DFT results

compound  space group  functional  result
orthorhombic HfGe2  Fddd, no. 70  PBEsol  lowest zone-center optical phonon frequency (negative if imaginary) 91.68 cm⁻¹
tetragonal LuPd2Ga2  I4/mmm, no. 139  HSE06  density of states within about 0.2 eV of the Fermi energy 0.444 states/eV per atom
rhombohedral MgCd3SeTe3  R3m, no. 160  HSE06  formation energy -0.76 eV per atom
Pb2LaS3  P-3m1  MS-PBEl  volume per atom 28.3 Å³/atom